Simulation summary

Calculations on PdPt₂TeS₄Se (space group P1) with r2SCAN+rVV10 (remark: doubtful: it includes the strain energy of another functional's geometry) yield an alloy formation enthalpy from the R3 parent compounds Pt₃TeS₄Se and Pd₃TeS₄Se of 4.003 meV atom⁻¹.